DFT results

Q: What does PBEsol+SOC give for CaYCuAl (F-43m, cubic)?
A: The DOS near E_F (about ±0.2 eV) is 0.625 states/eV per atom and the mean Fermi velocity ⟨v_F⟩ is 4.534 10⁵ m/s.

Task: estimate the DFT (PBEsol) result for CrB-type NiB.
Answer: DOS near E_F (about ±0.2 eV) 0.286 states/eV per atom, mean Fermi velocity ⟨v_F⟩ 4.570 10⁵ m/s, Voigt–Reuss–Hill shear modulus 118.2 GPa, isotropic Young's modulus in the Voigt–Reuss–Hill (VRH) scheme 311.3 GPa, Poisson's ratio ν_H in the Hill approximation 0.317 and v_L (polycrystal) 7.738 km/s

Task: estimate the r2SCAN meta-GGA result for Hf4PtPd (P4/mmm) (+1.2% uniaxial strain along [001]).
Answer: DOS near E_F (about ±0.2 eV) 0.554 states/eV per atom, strain energy 0.762 meV atom⁻¹ and uniaxial stress (+ tensile, − compressive) 1.036 GPa

Q: What does HISS+SOC give for NbGeAs (P4/nmm)?
A: The DOS near E_F (about ±0.2 eV) is 0.196 states/eV per atom.

Task: estimate the HSE06 hybrid DFT result for MgHf₂Ir₃ (P4/mmm, tetragonal).
Answer: DOS near E_F (about ±0.2 eV) 0.303 states/eV per atom

Q: What does DFT-LDA give for Mg₂RhAl₃ (R-3m, rhombohedral)?
A: The DOS near E_F (about ±0.2 eV) is 0.333 states/eV per atom.

Q: What does HSE12s give for V₃Mo₃Ge₂Si (P-62m, hexagonal) (with the lattice vectors of Ti₃Mo₃Ge₂Si)?
A: The DOS near E_F (about ±0.2 eV) is 0.273 states/eV per atom.

Task: estimate the DFT-LDA result for LaBr₂ (R3m, rhombohedral) (biaxial ε_∥ = +1.2%, (0001) plane) (remark: doubtful: the average over energy may be far from the value at the Fermi level itself, and can even change the other way).
Answer: DOS near E_F (about ±0.2 eV) 1.515 states/eV per atom

Q: What does r2SCAN+SOC give for RuNi (Pmmn, orthorhombic)?
A: The DOS near E_F (about ±0.2 eV) is 1.056 states/eV per atom and the mean Fermi velocity ⟨v_F⟩ is 3.467 10⁵ m/s.

Q: What does DFT (PBEsol) give for Au2AgZn (P4/mmm) (at 16 GPa)?
A: The DOS near E_F (about ±0.2 eV) is 0.257 states/eV per atom and the mean Fermi velocity ⟨v_F⟩ is 12.13 10⁵ m/s.

Task: estimate the DFT (PBEsol) result for La₃In₂Ga (P-3m1, trigonal).
Answer: DOS near E_F (about ±0.2 eV) 0.626 states/eV per atom, Voigt–Reuss–Hill shear modulus 23.47 GPa, isotropic Young's modulus in the Voigt–Reuss–Hill (VRH) scheme 61.70 GPa, c11 97.79 GPa, c12 39.64 GPa and c13 27.95 GPa

Task: estimate the DFT (PBEsol) result for HfAgCu (I4mm, tetragonal).
Answer: DOS near E_F (about ±0.2 eV) 0.557 states/eV per atom, mean Fermi velocity ⟨v_F⟩ 2.699 10⁵ m/s, Voigt–Reuss–Hill shear modulus 30.72 GPa, isotropic Young's modulus in the Voigt–Reuss–Hill (VRH) scheme 86.03 GPa, c11 152.8 GPa and c12 150.2 GPa

Task: estimate the DFT (PBEsol) result for NiMgZn₅ (P4/mmm, tetragonal) (with the lattice vectors of NiAgZn₅).
Answer: DOS near E_F (about ±0.2 eV) 0.359 states/eV per atom

Q: What does DFT-LDA give for MgSn₂HgTe₄ (P2/m, monoclinic)?
A: The DOS near E_F (about ±0.2 eV) is 0.309 states/eV per atom.

Q: What does DFT-LDA give for La₅Ag (P4/mmm, tetragonal) (biaxial ε_∥ = +1%, (110) plane)?
A: The DOS near E_F (about ±0.2 eV) is 1.576 states/eV per atom.

Q: What does DFT-LDA give for D1a TiCu₄?
A: The DOS near E_F (about ±0.2 eV) is 0.522 states/eV per atom.